compound & case & theory & remark & activation barrier (from the start of the path) [eV] & transition-state energy (relative to the separated reactants) [eV] & reverse barrier (from the adsorbed products) [eV] & overall barrier (largest rise from any state to a later one, desorption included) [eV] \\
\hline
α-cristobalite SiO2(101) with 4.9 single silanols per nm² & reaction O-Hf(NEt2)3* + H → O-Hf(NEt2)2* + HNEt2 (ligand's removal by a hydrogen atom; following O-H* + Hf(NEt2)4 → O-Hf(NEt2)3* + HNEt2; the grafted Hf is bonded to one O and one OH of the surface), 1.63 nm² cell & HSE06-D3(BJ)//r2SCAN+rVV10 & not checked against measurements; a lower path may exist & 0.46 & 0.43 & 1.00 & 0.59 \\